IrRh2CoAl4 (R-3m), (11-20) surface, 4.2 Å film | r²SCAN+rVV10 | work function Φ 4.91 eV
Zr$_{2}$Zn$_{3}$In$_{3}$ (Pmmm, No. 47), Mo$_{Zr}$, 1 of 8 replaced | DFT (r2SCAN) | substitution energy E$_{sub}$ 2.29 eV
NbPt$_{12}$Zn$_{3}$ (P4/mmm, No. 123), Al$_{Pt}$ (site 1 of 5), 1 of 24 replaced | DFT (r2SCAN) | substitution energy E$_{sub}$ -0.27 eV
Pd9NiSn2 (P4/mmm), Pb substituting for Sn, 1 in 4 | hybrid DFT (HSE06) | electronic DOS in a window of about ±0.4 eV centered on the Fermi energy 0.352 states/eV per atom | spin polarization around the Fermi energy -16.40 %
SiBi4Se7 (P-3m1), Te substituting for Bi (site 1 of 2), 1 in 12 | DFT-LDA | calculated width of the largest electronic gap close to E$_{F}$ 0.242 eV | calculated E$_{gap}$ (HOMO-LUMO) 0.000 eV
In$_{2}$SnMoO$_{8}$ (Cmmm, No. 65), neutral V$_{In}$, calculated in a cell of 24 atoms | DSH | calculated E$_{gap}$ (HOMO-LUMO) 2.592 eV | total magnetic moment per cell 3 Bohr magnetons | largest atomic spin magnetic moment 0.702 Bohr magnetons
Ti$_{4}$CuZn, (110) film, roughly 10 Å in thickness, outermost Cu sites occupied by Ni | DFT (r2SCAN) | total magnetic moment per atom 0.27 μB/atom
TaNb$_{2}$Co$_{9}$, (0001) film, ~12 Å thick, indexed on the ordered crystal's axes, outermost Co replaced by Al | DFT (r2SCAN) (remark: doubtful) | work function Φ 4.35 eV
(010) V$_{3}$W$_{3}$Cr$_{2}$ surface (Immm, No. 71), film thickness 8.5 Å | DFT (PBEsol) | work function Φ 4.84 eV
(11-20) Cd$_{2}$HgZn$_{2}$Se$_{5}$ surface (R3m, No. 160), film thickness 6.3 Å | hybrid DFT (HSE06) | calculated minimum direct energy gap 2.225 eV
hexagonal PdTe, Nb$_{Pd}$, 1 of 16 replaced | optB88-vdW (remark: doubtful: it includes the strain energy of another functional's geometry) | substitution energy E$_{sub}$ 0.46 eV
TaVP$_{2}$O$_{10}$ (P4mm, No. 99) | optB88-vdW | reciprocal of the direction-averaged inverse hole effective mass 1.761 m₀